gas-phase reaction between MoO2I2 and SiH4 yielding the addition product Mo(SiH3O)(OH)I2 / ωB97M-V//ωB97X-D3(BJ) (remark: not checked against measurements) / enthalpy of activation at 298 K (singlet pathway, from separated reactants): 183.9 kJ mol⁻¹
pristine Ir(111), surface Ir atom (bonded to H and 9 Ir; level with the adsorbate-free surface's top heavy atom; one of 3 alike) beside the adsorbed product of the step Ru(EtCp)2 → C14H17Ru* + H* (Ru(EtCp)2 dissociates at a C-H bond of an ethyl's CH3), coverage 0.98 per nm² / r2SCAN on r2SCAN+rVV10 geometries (remark: the product may have lower forms) / ground-state Bader charge of Ir: -0.03 e / QTAIM charge of Ir in the presence of the core hole, including the hole's charge: -0.18 e / full span of initial-state Ir 4f7/2 XPS shifts within the set of like atoms (highest − lowest): 0.06 eV
OH-terminated β-Ga2O3(010) with 5.8 terminal OH/nm² plus 5.8 bridging OH/nm², reaction O-H* + SnCl4 → O-SnCl3* + HCl (first ligand exchange), 1.37 nm² cell / r2SCAN+rVV10 (remark: this method missed its lab check on barriers; the saddle covers only part of the step) / Ea (relative to the adsorbed state): 1.31 eV / ΔE‡ measured from the infinitely separated reactants: -0.59 eV / activation energy of the reverse reaction starting from the adsorbed products: 0.09 eV / max(Ej − Ei) over all states i and later states j of the reaction path, including the desorbed state: 1.44 eV
step CH3OH* + F* → CH3O* + HF* on Mo(110) with a preadsorbed F coverage of 7.1 nm⁻², 1.12 nm² cell / rev-vdW-DF2 (remark: the layer rearranges into a higher form than its reference, and a lower one may exist) / O-H separation at the saddle point for the dissociating bond: 2.16 Å / r(H···F) of the newly forming bond in the transition structure: 0.94 Å / magnitude of the imaginary frequency at the transition state in the rigid-slab approximation: 303 cm^-1 / net atomic Bader charges summed over the adsorbate in the transition state: -0.58 e / ZPE correction to the forward barrier: -0.10 eV